Simulation summary

When Th2Se5 (Pbcn) (temperature: 600, carriers: holes, doping: 19) is calculated with AMSET, without screening, in r2SCAN with spin-orbit coupling, the p-type Seebeck coefficient S (10¹⁹ cm⁻³, 600 K, AMSET) is 509 μV/K.
We ran r2SCANh on InGa3O6 (Cm) and found that its mean atomic volume is 12 Å³/atom.
When ZnGaPS (R3m) (temperature: 600, bands: hse06, carriers: electrons, doping: 19) is calculated with strained cells' levels (r2SCAN, without spin-orbit coupling), the CBM deformation potential E_def is 3.0 eV.
When LaCu7O12 (Im-3) is calculated with r2SCAN+U, the bulk modulus is 198 GPa.
When LiVO3 (P2_1/c) is calculated with Boltzmann equation in r2SCAN, the relative coherence contribution to the lattice thermal conductivity at 300 K (BTE, r2SCAN) is 42.26 %, the κ_ph anisotropy ratio (max/min, 300 K, r2SCAN-BTE) is 1.97, the r2SCAN BTE phonon thermal conductivity κ_ph in the direction of poorest heat conduction at 300 K is 1.17 W/(m K), the mean relative spectral width of the phonon modes at 300 K from Boltzmann transport theory at the r²SCAN level is 7.57 % and the orientationally averaged κ_lat at 300 K from r2SCAN is 1.62 W/(m K).
We ran r2SCAN, with a core hole on lithium niobite (LiNbO2) and found that its average O 1s core-electron binding energy (CEBE) in the core-hole approach is 530.98 eV and its ΔE_B of O 1s (max − min over sites) is 0.00 eV.
We ran r2SCAN, from the optical spectrum on Ta2Nb2AuC3 (P6_3/mmc) and found that its intraband plasma energy ħω_p is 3.80 eV.
We ran r2SCAN+U on the (310) surface plane of tetragonal SrTiO3 and found that its surface formation energy is 1.2 J m-2.